First-principles data

r2SCAN+rVV10 with HSE06 band edges predicts that H_i in laurionite-type BaOHI has a transition level above valence band (+1/-1) of 3.41 eV and a transition level below conduction band (+1/-1) of 1.86 eV.
HSE06 gives Cl_i in Re3Ba5O15Cl (P63cm) a transition level above valence band (+1/0) of 1.59 eV, a transition level below conduction band (+1/0) of 2.51 eV, a transition level above valence band (0/-1) of 1.81 eV and a transition level below conduction band (0/-1) of 2.29 eV.
r2SCAN with HSE06 band edges predicts that N_O in sillenite-type Bi12GeO20 (8c (0.3, 0.3, 0.3)) (remark: further charges may be stable) has a transition level above valence band (+3/-1) of 1.25 eV and a transition level below conduction band (+3/-1) of 2.37 eV.
PBE0 gives In on Ga's site next to Zn on Ga's site in beta-Ga2O3 (C2/m) a transition level above valence band (+1/0) of 1.01 eV and a transition level above valence band (0/-1) of 1.33 eV.